TASK predicts that oxygen vacancy near the a-ZrO2/a-SiO2 interface (interface 1, depth 5.6 Å into a-ZrO2, 3 zirconium neighbors) (remark: one site in one model; a lower structure may be missing; the same calculation in HSE06 missed its lab check) has a (+2/+1) charge transition level above the a-ZrO2 VBM of 3.62 eV.
HISS predicts that oxygen vacancy near the a-ZrO2/a-Al2O3 interface (interface 1, depth 1.8 Å into a-ZrO2, 4 zirconium neighbors) (remark: one site in one model; the glass itself may hold the carrier; the same calculation in HSE06 missed its lab check) has a (+1/0) charge transition level above the a-ZrO2 VBM of 5.28 eV.